r²SCAN ΔSCF on r²SCAN+rVV10 geometries gives a surface O atom (bonded to H and Si, and to Zr of the adsorbate; donating an H bond to O; 0.1 Å above the adsorbate-free surface's top heavy atom) beside the adsorbed product of the step O-Zr(NMe2)3* + O3 → O-Zr(NMe2)2(NMeCH2-OOOH)* (earlier: Zr(NMe2)4 binds at O-H and loses NMe2 as HNMe2) on α-cristobalite SiO2(101) with 4.9 single silanols per nm² (coverage 0.61 per nm²) (remark: its lab check passed, but had no case like this; the product may have lower forms) an O 1s binding energy (referenced to the vacuum level of the adsorbate-free surface, calibrated to one measured line) of 538.50 eV, an O 1s core-level shift with respect to the substrate line of 0.53 eV, an initial-state term of ΔEB(O 1s) relative to the substrate line of 0.59 eV and a core-hole screening contribution to the O 1s BE shift relative to the substrate signal of -0.06 eV.

PBEsol ΔSCF on r²SCAN+rVV10 geometries predicts that a surface O atom (bonded to 3 Hf, and to O of the adsorbate; 3.1 Å below the adsorbate-free surface's top heavy atom) beside adsorbed atomic O on fluorinated monoclinic HfO₂(1̄11) with a surface F density of 18.3 × 10¹⁴ cm⁻² (adsorbed at a surface density of 0.76 × 10¹⁴ per cm²) (remark: its lab check passed, but had no case like this; the surface is metastable, as it has a lower form; a bond of the surface opens; less sure, as electrons probably drifted into a level that the hole pulls down) has an O 1s binding energy (referenced to the vacuum level of the adsorbate-free surface, calibrated to one measured line) of 540.60 eV and an O 1s core-level shift with respect to the substrate line of 2.77 eV.